Simulation summary

r²SCAN predicts that In substituting for Sn in RhSn2 (I4/mcm) (1 in 16) has a density of states within about 0.4 eV of the Fermi energy of 0.363 states/eV per atom.

r²SCAN predicts that Hf substituting for U in U3O8 (P-62m) (16.7% Hf) has a total spin moment per cell of 2 μB and a largest on-site spin moment of 0.844 μB.

r2SCAN+D3(BJ) predicts that Cr replacing Bi (Cr_Bi) (next to 3 Bi) in sulphotsumoite (Bi₃Te₂S) (1 of 18 replaced) (remark: doubtful: the moment doesn't fit the electron count, so bands are partly filled on this k-mesh) has a total spin moment per cell of 3.444 μB and a largest on-site spin moment of 3.941 μB.

GGA-PBEsol gives monoclinic Cu₃AuIn₅Sn₃ (Cm, monoclinic) an E_form of -0.08 eV atom⁻¹.

GGA-PBEsol gives the (100) monoclinic Sc₂Cr₂CSi₂ surface (C2/m, monoclinic) (4.2 Å thick layer) a vacuum work function of 3.74 eV.

HSE gives Ti6Ni2N (C2/m) (remark: doubtful: it includes the strain energy of another functional's geometry) an E_form of -0.64 eV atom⁻¹.

vdW-DF-cx gives the (100) tetragonal CaLa₂Pt₂ surface (P4/mbm, tetragonal) (11.9 Å thick layer) (remark: doubtful: it includes the strain energy of another functional's geometry) a surface energy of 1.18 J/m².

LDA predicts that Mn replacing Ti (Mn_Ti) in D019 Ti₃In (1 of 18 replaced) (remark: doubtful: it includes the strain energy of another functional's geometry) has a substitutional energy of 1.53 eV.

HSE gives Ga replacing In (Ga_In) (site 1 of 6) in rhombohedral In₆AlP₆As (R3m, rhombohedral) (1 of 18 replaced) a theoretical largest gap near EF of 1.225 eV and a theoretical HOMO-LUMO energy gap ΔEHL of 1.225 eV.

LDA gives the (11-20) trigonal WTi₂SiC₄ surface (P3m1, trigonal) (6.5 Å thick layer) a theoretical Eg^dir of 0.285 eV.

HSE12s gives the (010) orthorhombic Y₂IrNi surface (Amm2, orthorhombic) (3.9 Å thick layer) a vacuum work function of 2.94 eV.

PET-OMat-S (machine-learned potential) predicts that orthorhombic Y₂GaTe (Cmcm, orthorhombic) has a lowest zone-center optical phonon frequency (negative if imaginary) of 52.19 cm-1.

vdW-DF-cx predicts that the (110) tetragonal Sc₂RhPd surface (P4/mmm, tetragonal) (9.0 Å thick layer) (remark: doubtful: it includes the strain energy of another functional's geometry) has a surface energy of 1.74 J/m².

MS-B86bl gives a neutral Ca vacancy (next to 2 Au and 14 Zn) in Ca3Au2Zn9 (C2/m) (28-atom cell) a density of states within about 0.4 eV of the Fermi energy of 0.379 states/eV per atom.

HSE gives In replacing Cu (In_Cu) (site 2 of 3) in gamma-CuMoO₄ (P-1, triclinic) (1 of 6 replaced) (remark: doubtful: the cell isn't fully relaxed) a substitutional energy of -0.85 eV.

HSE predicts that tetragonal Zn₄S₂SeTe (P-4m2, tetragonal) has a lattice constant a of 4.022 Å and a cell length c of 11.30 Å.

vdW-DF-cx predicts that a neutral O interstitial in TaNb2WSe8 (Pmm2) (24-atom cell, from the pure elements) (remark: doubtful: it includes the strain energy of another functional's geometry) has a formation energy of -1.57 eV.

HSE predicts that the (100) monoclinic Y₆SiTe₃S₂ surface (C2/m, monoclinic) (10.0 Å thick layer) (remark: doubtful: it includes the strain energy of another functional's geometry) has a surface energy of 1.20 J/m².

PET-OMat-S (machine-learned potential) gives a neutral C interstitial (Cᵢ) in monoclinic TiCo₂NiSi₂ (P2₁/m, monoclinic) (24-atom cell, μi = μi(pure element)) a formation energy of 0.94 eV.

rev-vdW-DF2 predicts that the (110) monoclinic SrRh₂As₂ surface (P2₁/c, monoclinic) (7.8 Å thick layer) (remark: doubtful: it includes the strain energy of another functional's geometry) has a surface energy of 0.89 J/m².

DD-r2SCANH predicts that Te replacing I (Te_I) in orthorhombic ICl (Cmcm, orthorhombic) (1 of 16 replaced) has a theoretical largest gap near EF of 2.036 eV, a theoretical HOMO-LUMO energy gap ΔEHL of 2.036 eV, a total spin moment per cell of 1 μB and a largest on-site spin moment of 0.638 μB.

MACE-MPA-0 (machine-learned potential) predicts that BaSiS3 (C2/m) has an E_form of -1.33 eV atom⁻¹.

HSE predicts that the (10-10) surface of YAu4Zn3 (R-3m) (6.4 Å film) has a vacuum work function of 4.07 eV.

r²SCAN predicts that the (10-10) surface of YO (R-3m) (10.3 Å film) has a mean NN distance of 2.168 Å, a separation of the film's two opposite outermost atomic planes of 9.906 Å and a shortest interatomic contact of 2.057 Å.